DFT results

compound & space group & system & functional & remark & result \\
\hline
TiFe3CoAu & R3m & - & r2SCAN & doubtful & net magnetic moment 1.3 μB per atom \\
rhombohedral HfSn2S6 & R-3 & - & vdW-DF & - & calculated smallest direct gap 0.758 eV \\
tetragonal Rh2ZnIn & P4/mmm & -1% isotropic strain within the (110) plane & PET-OMat-S (machine-learned potential) & - & energy relative to the unstrained cell 2.862 meV/atom; mean in-plane stress, positive in tension -3.056 GPa \\
BiSb3O8 & C2 & +3% biaxial strain in the (001) plane & r2SCAN & - & volume 13 Å³ per atom \\
rhombohedral AlB4P3As2 & R3m & - & PET-OMAD-S (machine-learned potential) & - & shear modulus (Hill average) 84.84 GPa; Young's modulus (Hill average) 206.9 GPa; elastic constant C11 235.7 GPa; elastic constant C12 58.31 GPa; elastic constant C13 55.28 GPa; elastic constant C33 302.9 GPa \\
tetragonal Al2Zr2Zn & I4/mmm & - & HSE06 & doubtful: it includes the strain energy of another functional's geometry & formation energy -0.3 eV per atom \\
orthorhombic InGaPSb & Pmm2 & - & SG4 & - & lowest optical phonon at the zone centre (negative if imaginary) 27.18 cm⁻¹ \\
Ba2SSe & R-3m & -1.6% uniaxial strain along [0001] & N12-SX & - & calculated band gap 3.0 eV \\
orthorhombic ZrTiTa2Mo6 & Amm2 & -1.5% isotropic strain within the (001) plane & EAM (force field) & - & volume 16 Å³ per atom \\
CsRbH2Te2 & Pm & - & AFQMC & - & cohesive energy 2.497 eV/atom \\
tetragonal Al2SiSe & I-42d & - & TASK & - & hole mass (harmonic mean over directions) 0.569 m_e \\
trigonal In4Al2As3Sb3 & P3m1 & same cell size and shape as In4Al2P3Sb3 & HSE06 & - & calculated smallest direct gap 0.348 eV \\